Computed values

When Co2Pd8Ga [C2/m, No. 12] is calculated with PET-OMat-S (machine-learned potential) (remark: without LO-TO splitting), the maximum zone-center phonon frequency (no LO-TO splitting) is 217 cm⁻¹. We ran MACE-MPA-0 (machine-learned potential) on Nb2V2C3 [C2/m, No. 12] (remark: without LO-TO splitting) and found that its maximum zone-center phonon frequency (no LO-TO splitting) is 672 cm⁻¹. When TiMoSiC3 [P3m1, No. 156] is calculated with PET-OMat-S (machine-learned potential) (remark: without LO-TO splitting), the maximum zone-center phonon frequency (no LO-TO splitting) is 766 cm⁻¹. We ran PET-OMat-S (machine-learned potential) on MnTiVS4 [Cm, No. 8] (remark: without LO-TO splitting) and found that its maximum zone-center phonon frequency (no LO-TO splitting) is 410 cm⁻¹. When Ca3Al3Sn2TaO14 [P321] is calculated with MACE-MPA-0 (machine-learned potential) (remark: without LO-TO splitting), the maximum zone-center phonon frequency (no LO-TO splitting) is 768 cm⁻¹. We ran HSE on CaNiSi2 [Cmcm, No. 63] (remark: without LO-TO splitting) and found that its maximum zone-center phonon frequency (no LO-TO splitting) is 428 cm⁻¹. When SnPtTe4 [Imma, No. 74] is calculated with PET-OMat-S (machine-learned potential) (remark: without LO-TO splitting), the maximum zone-center phonon frequency (no LO-TO splitting) is 169 cm⁻¹. When Cd5ZnS4Te2 [P3m1, No. 156] is calculated with PET-MAD-S 1.6+D3(BJ) (machine-learned potential) (remark: without LO-TO splitting), the maximum zone-center phonon frequency (no LO-TO splitting) is 323 cm⁻¹. When SnPt2O6 [C2/m, No. 12] is calculated with SevenNet-l3i5+D3(BJ) (machine-learned potential) (remark: without LO-TO splitting), the maximum zone-center phonon frequency (no LO-TO splitting) is 581 cm⁻¹. We ran r²SCAN+rVV10 on Zn2Pb4I11Br [Pm] (remark: without LO-TO splitting) and found that its maximum zone-center phonon frequency (no LO-TO splitting) is 291 cm⁻¹. When Hg2Mn6S7Se [P3m1, No. 156] is calculated with MACE-MPA-0 (machine-learned potential) (remark: not the ground state; without LO-TO splitting), the maximum zone-center phonon frequency (no LO-TO splitting) is 277 cm⁻¹. We ran GGA-PBEsol on Y2TeS [R-3m, No. 166] (remark: without LO-TO splitting) and found that its maximum zone-center phonon frequency (no LO-TO splitting) is 319 cm⁻¹.